| Formula | Symmetry | System | Functional | Remark | Highest zone-center phonon [cm⁻¹] |
|---|---|---|---|---|---|
| magnesium antimonide (Mg3Sb2) | P-3m1 | -1.5% biaxial strain in the (0001) plane | MACE-MPA-0+D3(BJ) (machine-learned potential) | without LO-TO splitting | 259 |